Computed values

With r2SCAN, we obtain for monoclinic SrCa$_3$O$_{12}$ (space group No. 5) a mean distance between the strontium site and the 6 closest atoms of 2.531 Å.
With r2SCAN+D3(BJ), we obtain for SrVI4 (space group P2/m) a mean distance between the strontium site and the 6 closest atoms of 3.237 Å.